First-principles data

crystal & space group & method & remark & energy of mixing from AgCd2TlS4 and AgZn2TlS4 in the I-42m structure [meV/atom] \\
\hline
AgZnCdTlS4 & I-4 & PBE0 & doubtful: it includes the strain energy of another functional's geometry & -1.637 \\